Simulation summary

[rev-vdW-DF2] dissociation step Mo(C6H6)(NH3)(ad) → Mo(NH3)(ad) + C6H6(ad) on β-Mo2N(001) with mixed Mo/N termination (remark: this method puts whole depositions too far uphill; close to its periodic image, so may depend on the cell's size): ΔE_r (each adsorbed species calculated separately) = -0.38 eV
[rev-vdW-DF2] reaction H2* → 2 H* on Si-terminated CoSi2(111) precovered with 2.0 Co(Cp) per nm², slab area 1.49 × 10⁻¹⁴ cm² per cell (remark: not checked against measurements): ΔE_r (each adsorbed species calculated separately) = -0.36 eV
[optB88-vdW//rev-vdW-DF2] AlCl(a) → Al(a) + Cl(a) dissociation step on the Rh(211) facet (remark: this method puts whole depositions too far uphill): ΔE_r (each adsorbed species calculated separately) = -0.03 eV
[optB88-vdW//rev-vdW-DF2] dissociation of adsorbed H2 into 2 adsorbed H atoms on Pt(111) (remark: not checked against measurements): ΔE_r (each adsorbed species calculated separately) = -0.69 eV
[r²SCAN+rVV10] a-SiO2 (1.4 free OH nm⁻²), etch step (*O)3Si(OH) + HF(g) + HF(g) → (*O)3SiF + HF(g) + H2O(g) (HF replacing OH, with a second HF as the proton's relay), at the silicon atom originally bound to oxygen at 1.62, 1.64, 1.64 and 1.66 Å, with the 1.62 Å bond being cleaved, 1.45 nm² slab model (remark: not checked against measurements; one patch of a glass that a learned potential made; one site of one small amorphous model; other bonds change too; the surface is metastable, as it has a lower form): reaction energy from separated reactants to separated products = -0.42 eV, reaction energy ΔE_r (free reactants to adsorbed products, desorption excluded) = -1.29 eV, combined desorption energy of the two volatile products = 0.87 eV
[optB88-vdW//rev-vdW-DF2] CH2C(O)CC(C)O* → CH2C(C)O* + CCO* on Mo(110) (remark: not checked against measurements): ΔE_r (each adsorbed species calculated separately) = -0.44 eV
[optB88-vdW//r²SCAN+rVV10] a-Si3N4 with an areal density of 4.3 per nm² for NH2 and 4.3 per nm² for NH, reaction N-H* + Ru(dmbd)(CO)3 → N-Ru(CO)3(dmbd·H)* (Ru(dmbd)(CO)3 = tricarbonyl(2,3-dimethylbutadiene)ruthenium), 1.16 nm² of surface per supercell (remark: not checked against measurements; its edge-sharing tetrahedra may be unusually reactive; one patch of a glass that a learned potential made; the slab has a lower form): ΔE, separated reactants → adsorbed products = 0.31 eV
[rev-vdW-DF2//r²SCAN+rVV10] clean tungsten (110) surface, reaction Zr(NMe2)4 → C8H23N4Zr* + H* (by C-H scission; Zr(NMe2)4 = tetrakis(dimethylamido)zirconium) at a full inhibitor layer of butanethiol (bound by BuSH → C4H9* + S* + ½ H2; 2.7 per nm²), less one molecule per cell,, 1.48 nm² of surface per supercell (remark: not checked against measurements; other bonds change too): ΔE, separated reactants → adsorbed products = -1.51 eV
[r²SCAN+rVV10//rev-vdW-DF2] reaction AlI* → Al* + I* on Al/Ni-terminated NiAl(110) precovered with 10.7 O per nm², slab area 0.94 × 10⁻¹⁴ cm² per cell (remark: this method puts whole depositions too far uphill; the surface itself rearranges): ΔE_r (each adsorbed species calculated separately) = 0.48 eV
[r²SCAN+rVV10//rev-vdW-DF2] step in which adsorbed TaI5 and adsorbed AlCl3 react to give adsorbed AlCl3I and adsorbed TaI4 on Al-terminated Al3Ta(110) (remark: this method puts whole depositions too far uphill): ΔE_r (each adsorbed species calculated separately) = -0.17 eV
[optB88-vdW//rev-vdW-DF2] *SiH2N(C(CH3)(NCH(CH3)2))(CH(CH3)2) → *iPr-amd + *SiH2 step on cobalt (0001), iPr-amd: N,N'-diisopropylacetamidinate (remark: not checked against measurements): ΔE_r (each adsorbed species calculated separately) = -0.03 eV
[r²SCAN+rVV10] a-InGaZnO4 surface, no adsorbates, etch step (*Cl)2(*OH)3InCl → the surface without it + InCl3(g) (InCl3 leaving; once the site has reacted with 3 HCl), periodic surface cell, 1.16 nm² in area (remark: not checked against measurements; one patch of a glass that a learned potential made): ΔE_rxn (to separated products) = 2.40 eV